First-principles data

We ran AM05 on Sr$_2$TiRuO$_6$ (I4/m) (+1.6% equibiaxial strain in (001)) and found that its D(E) averaged from about 0.2 eV below to about 0.2 eV above E$_F$ is 0.339 states/eV per atom, its spin polarization near the Fermi level is -31.33 % and its maximum spin magnetic moment on a single atom is 1.273 μB.

We ran GGA-PBE on AuPdCo$_2$Ge$_4$ (Pm) and found that its D(E) averaged from about 0.2 eV below to about 0.2 eV above E$_F$ is 0.444 states/eV per atom.